formula  symmetry  method  remark  ΔE_mix vs. Pnma Ta2N3 and Pnma Nb2N3 [meV/atom]
monoclinic ordered Ta1.25Nb0.75N3  Pm, #6  HISS  doubtful: it includes the strain energy of another functional's geometry  -4.015